First-principles data

Y2RuPtAl4 (Amm2, no. 38) | r²SCAN | DOS at the Fermi level (SOC included): 0.54 per eV per atom | SOC-corrected cohesive energy: 5.07 eV atom⁻¹
Sr2Ir2Cu (Immm, no. 71) | r²SCAN | DOS at the Fermi level (SOC included): 0.34 per eV per atom
CeTh3N4 (Cmmm, no. 65) | r²SCAN | DOS at the Fermi level (SOC included): 0.47 per eV per atom
Y2CuAuGe2 (P3m1, no. 156) | r²SCAN | DOS at the Fermi level (SOC included): 0.15 per eV per atom
SrPtSb (P-6m2, no. 187) | r2SCAN+rVV10 | DOS at the Fermi level (SOC included): 0.43 per eV per atom
Pt3AuO6 (Cmmm) | r²SCAN | DOS at the Fermi level (SOC included): 0.15 per eV per atom
TaW7 (P4/mmm, no. 123) | r²SCAN | DOS at the Fermi level (SOC included): 0.31 per eV per atom | SOC-corrected cohesive energy: 7.65 eV atom⁻¹
C11b Hf2Cu | r²SCAN | DOS at the Fermi level (SOC included): 0.47 per eV per atom | SOC-corrected cohesive energy: 5.47 eV atom⁻¹
Sr14Al8Bi3 (R-3, no. 148) | r²SCAN | DOS at the Fermi level (SOC included): 0.30 per eV per atom
CePu2S3 (P-3m1) | r²SCAN | DOS at the Fermi level (SOC included): 0.80 per eV per atom
TiPt6Ga (P4/mmm, no. 123) | r²SCAN | DOS at the Fermi level (SOC included): 0.47 per eV per atom
MnAgAuAl (F-43m, no. 216) | r²SCAN | DOS at the Fermi level (SOC included): 0.34 per eV per atom
Ca2Cu4GeSb3 (P-4m2, no. 115) | r²SCAN | DOS at the Fermi level (SOC included): 0.28 per eV per atom
Tb5Au2Bi (I4/mcm, no. 140) | r²SCAN | DOS at the Fermi level (SOC included): 0.84 per eV per atom
Rb3Na4Au4 (Immm) | r²SCAN | DOS at the Fermi level (SOC included): 0.35 per eV per atom
La2Rh3IrGa4 (P-4m2, no. 115) | r²SCAN | DOS at the Fermi level (SOC included): 0.44 per eV per atom
BaIr4Sn6 (I-42m, no. 121) | r²SCAN | DOS at the Fermi level (SOC included): 0.20 per eV per atom
NbCoIr (P63/mmc, no. 194) | r²SCAN | DOS at the Fermi level (SOC included): 0.52 per eV per atom | SOC-corrected cohesive energy: 6.17 eV atom⁻¹
Hf5TiRu4 (P4/mmm, no. 123) | r²SCAN | DOS at the Fermi level (SOC included): 0.48 per eV per atom | SOC-corrected cohesive energy: 6.60 eV atom⁻¹
Ba3Ir4Zn2 (C2/m, no. 12) | r²SCAN | DOS at the Fermi level (SOC included): 0.59 per eV per atom
Ba8AuZn2 (C2/m, no. 12) | r²SCAN | DOS at the Fermi level (SOC included): 0.84 per eV per atom
CuAu5Zn8 (I-4, no. 82) | r²SCAN | DOS at the Fermi level (SOC included): 0.29 per eV per atom
Mg4AuGa (R-3m, no. 166) | r²SCAN | DOS at the Fermi level (SOC included): 0.34 per eV per atom
U3ScSb5 (P63/mcm) | r2SCAN+rVV10 | DOS at the Fermi level (SOC included): 0.65 per eV per atom